When a neutral oxygen vacancy (V_O) in SrCaPb2O6 (Pmn21, orthorhombic) is calculated with r²SCAN, the vacancy-induced change in total magnetic moment is 0.00 Bohr magnetons.